r²SCAN gives interstitial Si in amorphous MoN (relaxed from the largest voids, site-averaged) (remark: a learned potential made the glass) a Bader charge of Si at its equilibrium site of 2.44 e, an atomic volume of Si at its relaxed site from Bader analysis of 5.7 Å3, a local magnetic moment of Si in the relaxed position of 0.0 Bohr magnetons and a separation of the silicon atom from its closest neighbor in the relaxed state of 1.74 angstrom. r2SCAN on r2SCAN+rVV10 geometries predicts that a Si atom (bonded to 3 O and C) of gaseous trimethoxy(methyl)silane (SiMe(OMe)3) (single molecule in vacuum) has an atoms-in-molecules (AIM) charge on Si in the ground state of 3.10 e and a final-state Bader charge of Si, including the core-hole charge of 3.01 e. r²SCAN predicts that N on O's site in ZrSiO4 (I41/amd) (charge -1) has a Bader charge of one Si atom 1.7 Å from the defect center of 3.14 e, a Bader charge of one Zr atom 2.0 Å from the defect center of 2.67 e, a Bader charge of one Zr atom 2.2 Å from the defect center of 2.69 e, an average Bader charge of 2 O atoms 2.5 Å from the defect center of -1.48 e, an average Bader charge of 2 O atoms 2.8 Å from the defect center of -1.48 e and an average Bader charge of 4 O atoms 2.9 Å from the defect center of -1.49 e. r2SCAN on r2SCAN+rVV10 geometries predicts that a Si atom (bonded to 3 Ru of the surface) of the adsorbed product of the step SiH2Cl* → SiH2* + Cl* (earlier: SiH2Cl2 dissociates at its bond to Cl) on adsorbate-free Ru (0001) facet (coverage = 0.99/nm2) (remark: two H had left the Si atom beforehand, which the equation doesn't show; the product may have lower forms) has an atoms-in-molecules (AIM) charge on Si in the ground state of 0.56 e, a final-state Bader charge of Si, including the core-hole charge of -0.15 e and a core-hole-induced increase in the adsorbate's Bader electron count (overestimates CT) of 1.70. r²SCAN predicts that Si on Zr's site next to interstitial H in monoclinic ZrO2 (P21/c) (charge -1, atom: Si with 1 H at 1.40 Å and 3 O at 1.63 to 1.66 Å, part of the defect) has a QTAIM atomic charge of Si in the ground state of 3.03 e. r²SCAN predicts that a H interstitial defect adjacent to Si incorporated on the Hf sublattice in monoclinic HfO2 (P21/c, No. 14) (charge -1, atom: Si with 1 H at 1.40 Å and 3 O at 1.63 to 1.66 Å, part of the defect) has a QTAIM atomic charge of Si in the ground state of 3.03 e. r2SCAN on r2SCAN+rVV10 geometries gives a surface Si atom (bonded to 3 Si, and to F of the adsorbate; 0.5 Å below the adsorbate-free surface's top heavy atom) beside intact adsorbed SiMe3F on bare Si(100) in the p(2×2) buckled-dimer reconstruction (coverage = 0.85/nm2) (remark: at best metastable, as a reacted form is lower) an atoms-in-molecules (AIM) charge on Si in the ground state of -0.04 e and a final-state Bader charge of Si, including the core-hole charge of -0.67 e. r2SCAN on r2SCAN+rVV10 geometries gives a surface Si atom (bonded to 3 O, and to C of the adsorbate; 1.4 Å below the adsorbate-free surface's top heavy atom) beside reacted AlMe3 (split into C2H6Al (on O) and CH3 (on Si)) on dried amorphous SiO2, with strained, exposed Si and 1.4 free OH per nm² (coverage 0.69 per nm²) (remark: one small patch, and a learned potential made the glass; the surface is metastable, as it has a lower form; other products may be lower) an atoms-in-molecules (AIM) charge on Si in the ground state of 3.11 e and a final-state Bader charge of Si, including the core-hole charge of 2.96 e. r2SCAN on r2SCAN+rVV10 geometries gives a surface Si atom (bonded to 3 N, and to P of the adsorbate; 0.1 Å below the adsorbate-free surface's top heavy atom) beside reacted PH3 (split into PH2 (on Si) and H (on N)) on bare (0001)-oriented β-Si3N4 surface (coverage = 0.67/nm2) (remark: the surface is metastable, as it has a lower form; other products may be lower) an atoms-in-molecules (AIM) charge on Si in the ground state of 2.82 e and a final-state Bader charge of Si, including the core-hole charge of 2.19 e. r2SCAN on r2SCAN+rVV10 geometries predicts that a surface Si atom (bonded to 3 Co and 3 Si, and to 2 C of the adsorbate; 0.2 Å below the adsorbate-free surface's top heavy atom; one of 3 alike) beside intact adsorbed benzene on CoSi2(111) (bare, Si-Co-Si termination) (coverage = 0.91/nm2) has an atoms-in-molecules (AIM) charge on Si in the ground state of 1.12 e and a final-state Bader charge of Si, including the core-hole charge of -0.07 e. r2SCAN on r2SCAN+rVV10 geometries predicts that a surface Si atom (bonded to H, 2 Si and 4 Ti; level with the adsorbate-free surface's top heavy atom) beside reacted SiHMe3 (split into C3H9Si (on Si and Ti) and H (on Si and Ti)) on clean C54-TiSi2(001) slab (coverage = 0.64/nm2) (remark: the thin slab distorts; the surface is metastable, as it has a lower form; other products may be lower) has an atoms-in-molecules (AIM) charge on Si in the ground state of -0.07 e and a final-state Bader charge of Si, including the core-hole charge of -0.73 e. r²SCAN predicts that Sn incorporated on the Si sublattice in sinoite (Si2N2O) (charge 0, atom: Si with 1 O at 1.62 Å and 3 N at 1.72 to 1.73 Å, 3.2 Å from the defect) has a QTAIM atomic charge of Si in the ground state of 3.12 e and a Si Bader charge variation ΔQ with respect to the perfect lattice of -0.01 e. r²SCAN gives Cl incorporated on the C sublattice in 4H-SiC (P63mc, No. 186) (4H polytype, charge -1, on the C site with 4 Si at 1.88 to 1.90 Å, atom: Si with 3 C at 1.85 Å and 3 Si at 2.48 Å, 2.6 Å from the defect) a QTAIM atomic charge of Si in the ground state of 1.87 e and a Si Bader charge variation ΔQ with respect to the perfect lattice of -0.86 e. r²SCAN gives substitutional Si solute on the Al site at the (0001) deformation fault (I2) in hexagonal AlN (P63mc, No. 186) (defect charge of +1) a net atomic charge of Si from Bader analysis, site nearest the fault plane of 3.14 e, a nearest-neighbour distance of Si at the site closest to the fault plane of 1.78 angstrom, a Bader charge on Si in the bulk-like region far from the fault of 3.15 e and a Si nearest-neighbour distance far from the fault plane of 1.778 angstrom. r2SCAN on r2SCAN+rVV10 geometries gives a Si atom (bonded to 3 H and C, and to 2 Cu of the surface) of intact adsorbed SiH3Me on bare Cu(111) (coverage 1.14 per nm²) an atoms-in-molecules (AIM) charge on Si in the ground state of 2.21 e, a final-state Bader charge of Si, including the core-hole charge of 1.04 e and a core-hole-induced increase in the adsorbate's Bader electron count (overestimates CT) of 0.97. r²SCAN predicts that Si on Ti's site in amorphous Ti47N33O20 (mean over sites) (remark: a learned potential made the glass) has a q_Bader(Si) of 2.48 e, a Bader volume of Si of 6.0 Å3, a local moment on the Si atom of 0.0 Bohr magnetons and a shortest Si–X distance (X = any atom) of 1.75 angstrom. r²SCAN predicts that Si migration by the vacancy mechanism in Nb2N (P-31m) (on Nb's site, paired with a vacancy of Nb) has a Q_Bader(Si), lowest-energy state of 0.15 e, a μ(Si) in the lowest-energy state of 0.0 Bohr magnetons, a relaxation volume in the lowest-energy state of -3.8 Å3 and a minimum Si-N distance in the ground state of 1.85 angstrom. r²SCAN predicts that N on O's site next to Si on Hf's site in HfZrO4 (Pc) (polar orthorhombic phase, Hf and Zr in alternate (001) planes, charge -1, on the O site with 2 Hf at 2.12 to 2.24 Å and 2 Zr at 2.15 to 2.26 Å, atom: Si with 3 O at 1.64 to 1.74 Å, 1 N at 1.67 Å and 2 Zr at 2.93 to 2.94 Å, part of the defect) has a QTAIM atomic charge of Si in the ground state of 3.12 e. r2SCAN (VASP) gives Si on As's site at the antiphase boundary on (110) in GaAs (F-43m) (after sliding sideways from the ideal structure, charge -1) a net atomic charge of Si from Bader analysis, site nearest the fault plane of 0.2 e, a d_min(Si–As) at the site closest to the fault plane of 2.385 angstrom, a Si off-site displacement (site nearest the fault plane) of 0.04 angstrom, a Bader charge on Si in the bulk-like region far from the fault of -0.1 e, a minimum Si–Ga distance far from the fault plane of 2.375 angstrom and an off-center displacement of Si far from the fault of 0.00 angstrom. r2SCAN on r2SCAN+rVV10 geometries gives a Si atom (in CH3Cl2Si; bonded to C and 2 Cl, and to O of the surface) of reacted SiMeCl3 (split into CH3Cl2Si (on Ir and O) and Cl (on Ir)) on Ir(111), with a quarter layer of O in fcc hollows (2×2) (coverage 0.98 per nm²) (remark: other products may be lower) an atoms-in-molecules (AIM) charge on Si in the ground state of 2.92 e, a final-state Bader charge of Si, including the core-hole charge of 2.42 e and a core-hole-induced increase in the adsorbate's Bader electron count (overestimates CT) of 0.63. r2SCAN on r2SCAN+rVV10 geometries predicts that a surface Si atom (bonded to 4 Ni and Si, and to Si of the adsorbate; 0.2 Å above the adsorbate-free surface's top heavy atom) beside intact adsorbed SiH2I2 on clean NiSi(010) (Pnma setting, b the shortest axis) (coverage = 0.89/nm2) (remark: the thin slab distorts; the surface is metastable, as it has a lower form; partly dissociated, with a bond stretched by over 18%; at best metastable, as a reacted form is lower) has an atoms-in-molecules (AIM) charge on Si in the ground state of 0.39 e and a final-state Bader charge of Si, including the core-hole charge of -0.68 e. r2SCAN on r2SCAN+rVV10 geometries predicts that a Si atom (bonded to 4 Cl, and to O of the surface) of intact adsorbed SiCl4 on bare amorphous InGaZnO4 substrate (coverage = 0.86/nm2) (remark: one small patch, and a learned potential made the glass; at best metastable, as a reacted form is lower) has an atoms-in-molecules (AIM) charge on Si in the ground state of 2.91 e, a final-state Bader charge of Si, including the core-hole charge of 2.27 e and a core-hole-induced increase in the adsorbate's Bader electron count (overestimates CT) of 0.32. r²SCAN gives Si incorporated on the Zn sublattice adjacent to Li incorporated on the Zn sublattice in wurtzite ZnO (charge +1, atom: Si with 4 O at 1.64 to 1.67 Å, part of the defect) a QTAIM atomic charge of Si in the ground state of 3.19 e.